clean Ru(0001), one impact of a neutral 25 eV F atom, incident along the normal, on a line that passes 0.77 Å from Ru at the top and 1.30 Å from Ru 2.0 Å below the top, slab at 0 K by r²SCAN molecular dynamics (remark: one trajectory, not a mean) → greatest depth of the F (below the host's highest atom, negative above it) -0.79 Å, closest approach of the projectile to any Ru atom 1.27 Å, greatest recoil energy of any of the slab's Ru atoms 7.63 eV
amorphous Ga-Zn oxide (Ga:Zn = 1:1), O atom (neighbours Ga at 1.84 Å (which has 4 O), Ga at 1.85 Å (4 O), Ga at 2.01 Å (5 O)), defect-free, quenched sample 4, 1 eV broadening, energy scale calibrated to ZnO's measured peak by r²SCAN with a full core hole (remark: such values missed their lab check; a learned potential made the glass) → onset of the O K-edge absorption (where the cross-section reaches 0.25 Mb) 532.98 eV, centroid of the O K-edge absorption (over 528 to 548 eV) 538.74 eV, peak energy of the O K-edge absorption (1st of 2 peaks) 535.1 eV, peak energy of the O K-edge absorption (2nd of 2 peaks) 538.1 eV
lone Sn adatom at a square-microfaceted A step on Hf(0001) by RPBE (remark: the same calculation in r2SCAN+rVV10 missed its lab check on barriers; the slab's magnetism may be an artefact) → hopping barrier on the upper terrace 0.159 eV, hopping barrier along the step's foot 0.321 eV, barrier for descending the step by a hop, from its upper edge 0.944 eV, Ehrlich-Schwoebel barrier by a hop (descent saddle less terrace saddle) 0.831 eV, barrier for descending the step by exchange, from its upper edge 0.421 eV, Ehrlich-Schwoebel barrier by exchange (descent saddle less terrace saddle) 0.308 eV
monoclinic ZrO2, Ga replacing Zr, charge +2, spin 3/2, about C1 symmetry, nucleus: Ga with 5 O at 1.87 to 2.17 Å, part of the defect, 2.17 Å from the atom with the most spin by DD-PBE0 on HSE06 geometries (remark: a lower, rearranged state exists; the isotropic part lacks core polarization) → isotropic ⁶⁹Ga hyperfine coupling a -34.9 MHz, axial ⁶⁹Ga hyperfine coupling b (A∥ = a + 2b) 0.41 MHz
layer of (001)-oriented m-HfO2 with an amorphous SiO2 underlayer, Si atom (bonded to 4 O at 1.59 to 1.71 Å; 2.3 Å from the defect's centre; 1.5 Å into the amorphous SiO2 from the interface) at interstitial H (charge +1; 3.3 Å into the amorphous SiO2 from the interface) in a stack by HSE (remark: one small model of the interface) → intrinsic-atomic-orbital (IAO) charge of Si (ground state) 1.81 e
Mo(110)/a-Al2O3/Mo(110) MIM structure with 6.2 added oxygen atoms per nm², O atom (bonded to 2 Al at 1.81 to 1.84 Å and 1 Mo at 2.16 Å; 2.7 Å from the defect's centre; 1.9 Å into the amorphous Al2O3 from the electrode's outer plane) at interstitial O (1.1 Å outside the electrode's outer plane) in a stack by r²SCAN ΔSCF (remark: atoms' shifts narrowly missed their lab check; one small model of the interface; the stack has a lower, rebuilt form) → core-level O 1s binding-energy shift (relative to the same atom without the defect) -0.30 eV
amorphous Ga-Zn mixed oxide with a molar Ga-to-Zn ratio of 1:5, O atom (bonded to 4 Zn; 2.79 Å from the defect) at interstitial H (charge -1; as H on metal; nearest metals Zn at 1.7 Å, Zn at 1.7 Å, Zn at 2.2 Å, Zn at 2.8 Å and Zn at 3.4 Å) by r²SCAN (remark: not checked against measurements; a learned potential made the glass; usually not the lowest form at this charge; without the cell's charged background, about 0.2 eV higher per unit of positive charge; with the core hole its sign may differ) → initial-state O 1s binding-energy shift (relative to its element's mean in the defect-free film) 0.47 eV, initial-state O 1s binding-energy shift (relative to the same atom without the defect) -0.20 eV
clean InAs(110) slab, W atom (in F5W; bonded to 5 F, and to As of the surface) of the adsorbed product of the step WF6 → WF5* + F*, coverage 0.64 per nm² by HSE06 ΔSCF on r²SCAN+rVV10 geometries (remark: its lab check passed, but had no case like this; its calibration, in a metal, may not carry over; the product may have lower forms; less sure, as electrons probably drifted into a level that the hole pulls down; less sure for a transition metal in a compound) → core-level W 4f7/2 binding energy (from the vacuum level of the adsorbate-free surface, calibrated to one measured line) 40.43 eV
amorphous-phase MgSiO3, reaction Si-O + HBr → Si-Br + H-O of one molecule with one Si-O bond, at one 1.62 Å bond picked as typical, with the attacked Si bonded to 4 O, and the leaving O to 1 Si and 2 Mg at angles of 100° and 141° to the bond by r²SCAN+rVV10 (remark: this method missed its lab check on reaction energies; a learned potential made the glass; other bonds change too; the search is unsure in glasses with a metal; the molecule falls apart with no barrier; the attacked bond doesn't fully break; includes a lasting rearrangement of the glass) → reaction energy (from the free gas and the empty glass, negative if favourable) 1.45 eV
cubic tantalum carbide (TaC) (Fm-3m), free-standing (100) slab, 0.67 nm thick,, 3 atomic layers by PBEsol on rescaled r²SCAN geometries (remark: this method missed its lab check on elements' work functions) → work function 3.58 eV
gaseous MoF5(hmds), name: (bis(trimethylsilyl)amido)pentafluoromolybdenum by binary-encounter-Bethe (BEB) theory on Hartree-Fock orbitals with an ωB97M-V threshold (remark: not checked against measurements) → electron-impact ionization rate coefficient (Maxwellian electrons, kT = 2 eV) 2.4e-16 m³/s, electron-impact ionization rate coefficient (Maxwellian electrons, kT = 3 eV) 2.7e-15 m³/s, electron-impact ionization rate coefficient (Maxwellian electrons, kT = 5 eV) 2.4e-14 m³/s, electron-impact ionization rate coefficient (Maxwellian electrons, kT = 10 eV) 1.6e-13 m³/s
amorphous Ga-Zn mixed oxide with a molar Ga-to-Zn ratio of 5:1, O atom (neighbours Ga at 1.81 Å (which has 3 O), Zn at 1.89 Å (4 O), Ga at 2.00 Å (5 O); 2.78 Å from the defect) at an O vacancy holding one H (charge +1; as H on metal; the missing O was bonded to 3 Ga; nearest metals Ga at 1.6 Å, Ga at 2.0 Å, Ga at 3.0 Å, Ga at 3.1 Å and Zn at 3.3 Å) by r²SCAN (remark: not checked against measurements; a learned potential made the glass; includes a lasting rearrangement of the glass; without the cell's charged background, about 0.2 eV higher per unit of positive charge; with the core hole its sign may differ) → initial-state O 1s binding-energy shift (relative to its element's mean in the defect-free film) -0.51 eV, initial-state O 1s binding-energy shift (relative to the same atom without the defect) -0.55 eV
surface reaction CH3O* + NH3* ⟶ CH3OH* + NH2* on the Hf/N-terminated HfN(100) slab by harmonic transition-state theory on optB88-vdW//rev-vdW-DF2 (remark: the same calculation in rev-vdW-DF2 missed its lab check on barriers; a lower minimum lies just before the saddle) → log10 of the forward rate constant in s⁻¹ (200 °C, per site at unit coverages) 0.8, log10 of the forward rate constant in s⁻¹ (300 °C, per site at unit coverages) 2.7, log10 of the forward rate constant in s⁻¹ (400 °C, per site at unit coverages) 4.0
(101)-oriented alpha-cristobalite SiO2 with a silanol number of 4.9 OH/nm2 (all single silanols), reaction In-O-H* + SiH3(NiPr2) → In-O-SiH3* + HNiPr2 (next cycle's ligand exchange; following O-H* + InMe3 → O-InMe2* + CH4 and then O-InMe2* + H2O → O-InMe(OH)* + CH4 and then O-InMe(OH)* + H2O → O-In(OH)2* + CH4; the grafted In is bonded to one O and one OH of the surface), 1.63 nm² cell by r²SCAN+rVV10 (remark: the starting surface has a lower form) → calculated gap of the thin slab with its surface states (before the step) 5.02 eV, calculated gap of the thin slab with its surface states (at the transition state) 4.37 eV
gas-phase reaction e + Fe(OAc)3 → Fe(OAc)2 + OAc⁺ + 2e with rearrangement of the cation by ωB97M-V//ωB97X-D3(BJ) (remark: not checked against measurements) → thermochemical threshold energy at 0 K 10.45 eV
a-In–Ga–Zn–O with cation ratio In:Ga:Zn = 10:1:1, hydroxyl's O at interstitial H (charge +1) by r²SCAN ΔSCF (remark: a learned potential made the glass; some sites aren't minima in HSE06; some sites include a lasting rearrangement of the glass) → scatter (1σ) of the core-level O 1s binding-energy shift (over 28 sites) 0.38 eV
orthorhombic molybdenum carbide (Mo2C) (Pbcn), Re diffusion by exchange with a vacancy, on Mo's site, paired with a vacancy of Mo, axes a < c < b, rich limits set by the pure elements or spontaneous vacancies, ignoring other compounds by RPBE on r²SCAN geometries (remark: the same calculation in r2SCAN missed its lab check; diffusion in real samples may be far faster) → activation energy of diffusion with equilibrium vacancies (Mo-rich) 4.96 eV, activation energy of diffusion with equilibrium vacancies (C-rich) 4.68 eV
wurtzite AlN (P63mc), Mg on Al's site next to Ti on Al's site, charge -1, spin 1/2, about Cs symmetry, nucleus: Ti with 4 N at 1.90 to 2.09 Å, part of the defect and with the most spin by DD-PBE0 on HSE06 geometries (remark: not checked against measurements) → quadrupole coupling eQVzz/h of ⁴⁷Ti 29.8 MHz
ZrO2:La (6.25 cat%) in the monoclinic P21/c phase with compensating V_O on 1.56% of sites, clamped to the polar phase's (111) plane at +2% biaxial strain, in its own lowest orientation, one quasi-random Zr30La2O63 cell by HSE06 on r²SCAN+rVV10 geometries (remark: not checked against measurements) → highest filled level relative to the polar Pca21 film's (aligned at the anions) -0.10 eV, lowest empty level relative to the polar Pca21 film's (aligned at the anions) -0.02 eV
RuSi (Pm-3m), free-standing 0.87 nm diameter [111] nanowire, 24 atoms per repeat, as Ru12Si12 by r²SCAN (remark: not checked against measurements) → excess energy over the bulk crystal (0 K) 0.785 eV/atom, excess energy per nominal surface area (0 K) 2.20 J/m²
monoclinic ZrO2(010) between TiN(001) electrodes with 5.5 more O per nm², N atom (bonded to 1 C at 1.32 Å and 5 Ti at 2.26 to 2.46 Å; bonded to the added C; in the electrode's outer plane) at interstitial C (1.3 Å outside the electrode's outer plane) in a stack by PBEsol ΔSCF on r²SCAN geometries (remark: atoms' shifts narrowly missed their lab check; one small model of the interface) → core-level N 1s binding-energy shift (relative to the same atom without the defect) 1.60 eV, initial-state part of the N 1s shift (relative to the same atom without the defect) 0.91 eV, final-state (screening) part of the N 1s shift (relative to the same atom without the defect) 0.69 eV
interstitial C at the Σ3 (112)[1-10] symmetric tilt grain boundary in fluorite CoSi2, one solute atom per 1.04 nm² by GGA-PBEsol (remark: not checked against measurements; it's nearly two separate defects in one place) → segregation energy from its most stable form, which pushes one Co off its site into an interstice, in bulk CoSi2 (negative if bound) (most stable site) -0.59 eV
α-Al2O3 (R-3c), Ca replacing Al, charge 0, spin 1/2, about C1 symmetry, nucleus: O with 3 Al at 1.86 to 1.96 Å, 1 O at 2.12 Å and 1 Ca at 2.15 Å, with the most spin by r²SCAN on HSE06 geometries → quadrupole coupling eQVzz/h of ¹⁷O -6.27 MHz, net spin on the atom (in its Voronoi cell) 0.427 electrons
the aqueous reaction HF + H16Ge10 (SMILES [GeH2]1[GeH]2[GeH2][GeH]3[GeH2][GeH]1[GeH2][GeH]([GeH2]2)[GeH2]3) → H17FGe10 (SMILES [F][GeH]1[GeH2][GeH]2[GeH2][GeH]([GeH3])[GeH2][GeH]([GeH2]1)[GeH2]2), undissociated molecules at 1 mol/L in pure water, no explicit solvent by ωB97M-V/SMD//B3LYP-D4 (remark: checked against only a few measurements; the continuum hydrates HF too weakly) → Gibbs energy of reaction at 25 °C 12.4 kJ/mol, electronic energy of reaction -13.3 kJ/mol
cubic intermetallic AuAl2 (Fm-3m), Bi replacing Au by r²SCAN → Bader charge of Bi -1.88 e, magnetic moment of Bi 0 μB, relaxation volume 17.1 Å³, shortest Bi-Al distance 2.89 Å
CF2O* → CFO* + F* on Pt(111) by rev-vdW-DF2 (remark: not checked against measurements) → reaction energy (each species adsorbed separately) -0.01 eV
OH adsorbed on Ir(100) by RPBE//rev-vdW-DF2 (remark: the same calculation in rev-vdW-DF2 missed its lab check) → formation energy (against H2O(g) and H2(g)) 0.09 eV
SiH4 adsorbed on Si-terminated TaSi2(10-12) precovered with 7.9 Br per nm², 1.53 nm² cell by rev-vdW-DF2 (remark: the layer has a lower arrangement that the search missed; may include a further rebuilding of the surface; a rough estimate, and no saddle; the path's top lies elsewhere) → energy to press the molecule through the layer, relative to the gas 1.31 eV
polar o-Hf0.5Zr0.5O2 co-doped with cation-site Sc (6.25%) and anion-site Cl (3.12%), stress-free, one quasi-random Hf15Zr15Sc2O62Cl2 cell, single domain, axis 1 the long one and 3 along the polarization as counted from fluorite by r²SCAN (remark: not checked against measurements) → piezoelectric constant e33 -1.64 C/m², piezoelectric constant e31 -2.10 C/m², piezoelectric constant e32 -1.79 C/m², piezoelectric constant e15 -0.37 C/m², piezoelectric constant e24 0.60 C/m²
gaseous GeMe2(OMe), name: methoxodimethylgermanium by binary-encounter-Bethe (BEB) theory on G0W0 levels//ωB97X-D3(BJ) (remark: not checked against measurements) → total electron-impact ionization cross section at 50 eV 14.4 Å², total electron-impact ionization cross section at 70 eV 15.1 Å², total electron-impact ionization cross section at 100 eV 14.6 Å², total electron-impact ionization cross section at 200 eV 11.4 Å², total electron-impact ionization cross section at 500 eV 6.65 Å², total electron-impact ionization cross section at 1000 eV 4.01 Å²
clean Rh(111), C atom (bonded to 3 H and C) of intact adsorbed Pt(MeCp)Me3, coverage 1.01 per nm² by r²SCAN+rVV10 (remark: partly dissociated, with a bond stretched by over 18%) → shortest bond length C-H 1.09 Å, longest bond length C-H 1.10 Å, bond length C-C 1.51 Å, height above the adsorbate-free surface's top heavy atom 2.9 Å
decomposition of surface-bound Si2Cl6 to surface-bound SiCl2SiCl3 and Cl on Si-terminated IrSi(011) (b < a < c) bearing an Ir precoverage of 19.1 per nm², 1.57 nm² cell by harmonic transition-state theory on RPBE//rev-vdW-DF2 (remark: the surface itself rearranges; the saddle is mainly another motion than the bond's breaking; may be too fast, as any rise to the separated fragments isn't counted; the reactant is unbound in this method, so this means little) → log10 of the forward rate constant in s⁻¹ (200 °C) 8.3, log10 of the forward rate constant in s⁻¹ (300 °C) 9.0, log10 of the forward rate constant in s⁻¹ (400 °C) 9.5